HSE06 gives BCo3Zr (Pm-3m) (same cell size and shape as ZrRh3B) a density of states N(E) averaged over approximately EF ± 0.2 eV of 0.549 states/eV per atom, a spin polarization around the Fermi energy of -45.10 % and a largest single-site spin moment (m_max) of 1.949 μB.

r²SCAN predicts that Ga2Rh3Sr (P6/mmm) (remark: doubtful) has a density of states N(E) averaged over approximately EF ± 0.2 eV of 0.514 states/eV per atom.